BaPtSe6 in R-3 / GGA-PBE / formation energy -0.63 eV/atom
2H-NbLiS2 / r²SCAN+rVV10 / formation energy -1.52 eV/atom
In2Te3 in Cc, #9 / r²SCAN+rVV10 / formation energy -0.41 eV/atom [experiment: In2Te3 (F-43m): formation enthalpy -191.7 kJ/mol]
Nb2CN in P6_3/mmc, #194 / r2SCAN meta-GGA / formation energy -0.92 eV/atom
PdAcH3 in Pm-3m, #221 / r2SCAN meta-GGA / formation energy -0.52 eV/atom
Hg2Tl in P6222 / r2SCAN meta-GGA / formation energy -0.02 eV/atom
Sn2TlSb in P4/mmm, #123 / r²SCAN+rVV10 / formation energy 0.09 eV/atom
Pd7K3B2 in R-3m, #166 / r2SCAN meta-GGA / formation energy -0.23 eV/atom
SnAc2Te4Se3 in Amm2, #38 / r²SCAN+rVV10 / formation energy -1.23 eV/atom
In2TeSe2 in R3m, #160 / r²SCAN+rVV10 / formation energy -0.56 eV/atom
TiZr2Sb3 in R-3m, #166 / r²SCAN+rVV10 / formation energy -0.72 eV/atom
Pt3Pa in Pm-3m, #221 / r2SCAN meta-GGA / formation energy -0.92 eV/atom
NbO2Cl in Pnma / r²SCAN+rVV10 / formation energy -2.52 eV/atom
InBiSe2S in R3m, #160 / HSE06+D3 / formation energy -0.53 eV/atom
Na4Si3B3O12Cl in P-43n, #218 / r²SCAN+rVV10 / formation energy -2.69 eV/atom
Au2Sr in P6/mmm, #191 / r²SCAN+rVV10 / formation energy -0.74 eV/atom